compound	space group	system	theory	remark	result
Sc2O2Te	I4/mmm	-	GGA-PBEsol	doubtful: the gap is so narrow that the bands may be crossed or inverted	theoretical band gap 0.0 eV
Cs2O	R-3m	+1.5% shear strain between [0001] and [1-100]	revPBE+D3(BJ)	doubtful: it relaxed to a cell whose proportions differ from the given one's by over 8%	electron effective mass 0.37 m_e
PbSiCSn	P3m1	-	PET-OMat-S (machine-learned potential)	-	elastic constant C11 90.83 GPa; elastic constant C12 38.92 GPa; elastic constant C13 38.88 GPa; elastic constant C33 66.27 GPa; elastic constant C44 -0.25 GPa
Mo2S3Se	P3m1	-3% biaxial strain in the (0001) plane	PET-OMAD-S+D3(BJ) (machine-learned potential)	-	volume 16 Å³/atom
Ta2WCN2	Pm	+3.6% uniaxial strain along [001]	GGA-PBEsol	-	volume 11 Å³/atom
AlGa2P2As	I-4m2	-	GGA-PBEsol	-	hole mass (harmonic mean over directions) 0.212 m_e; shear modulus (Hill average) 47.21 GPa; Young's modulus (Hill average) 118.4 GPa; elastic constant C11 152.7 GPa; elastic constant C12 30.30 GPa
LiAuTaCl6	R3	at 1 GPa	rev-vdW-DF2	-	volume 22 Å³/atom
IrCo2Ni	P4/mmm	-	GGA-PBE	-	volume 12 Å³/atom